1. amorphous HfO2 sandwiched between two Ru(0001) electrodes, O atom (bonded to 4 Hf at 2.05 to 2.69 Å; 2.1 Å from the defect's centre; 3.4 Å into the amorphous HfO2 from the electrode's outer plane) at an O vacancy (2.2 Å into the amorphous HfO2 from the electrode's outer plane) in a stack: LAK ΔSCF on r2SCAN geometries (remark: atoms' shifts narrowly missed their lab check; one small model of the interface; the stack has a lower, rebuilt form; includes a wider rearrangement of the stack) XPS binding-energy shift of O 1s from the same atom's defect-free value 0.34 eV
2. SiH2(NHtBu)2 adsorbed on bare AlN(10-10), adsorbed without dissociation, 0.59/nm²: r2SCAN+rVV10 (remark: not checked against measurements; partly dissociated, with a bond stretched by over 18%) ΔE_ads (negative means binding) -4.54 eV
3. Cl substituting for Al at the Σ11 (113)[1-10] symmetric tilt grain boundary in L12 Al3Sc, 0.9 solute atoms per nm²: DFT-r2SCAN (remark: not checked against measurements) most-stable-site segregation energy, bulk Al3Sc same-site reference, negative when bound -1.53 eV
4. wurtzite GaN with Sc on 41.7% of the cation sites, stress-free, one quasi-random Ga28Sc20N48 cell, lowest unconstrained path found for polarization reversal in 48 formula units: HSE06 on r2SCAN+rVV10 geometries theoretical band gap (at the transition state) 3.33 eV
5. O vacancy near the amorphous HfO2/amorphous InGa3Zn2O8 interface, d = 3.0 Å from interface 2 into a-HfO2, local coordination 3 × Hf: HISS (remark: one site in one model; shallow levels aren't counted; a lower structure may be missing) thermodynamically stable charge state for all Fermi levels in the gap of amorphous InGa3Zn2O8 2 e
6. non-crystalline SiO2 with 4.1 surface OH groups per square nanometer, reaction [C2H2N3]* + MoO2Cl2 → Cl* + [C2H2N3]MoO2Cl at a full inhibitor layer of 1,2,4-triazole (bound by triazole + OH* → C2H2N3* + H2O; 3.4 per nm²), less one molecule per cell,, surface cell area 1.45 nm², p = 10 Pa: transition-state theory on optB88-vdW//r2SCAN+rVV10 (remark: not checked against measurements; one patch of a glass that a learned potential made; the slab has a lower form; with estimated vibrations) base-10 logarithm of the unimolecular rate constant from the adsorbed state in s⁻¹ at 400 °C 4.7
7. an O vacancy with added Cl near the interface of amorphous Al2O3 on amorphous InGa3Zn2O8, 0.7 Å into the amorphous Al2O3 from interface 1: HISS (remark: one site in one model; not checked against measurements) E_bind of Cl (isolated-atom reference, positive = stable against loss of the atom), same charge +1 with and without the atom 4.43 eV
8. CH3CHNHCH3 adsorbed on Rh(111): rev-vdW-DF2 smallest bond length between C of the adsorbate and Rh of the surface 2.10 Å, smallest bond length between N of the adsorbate and Rh of the surface 2.12 Å, adsorbate C–C bond length 1.52 Å, d_C–N of the adsorbed species 1.48 Å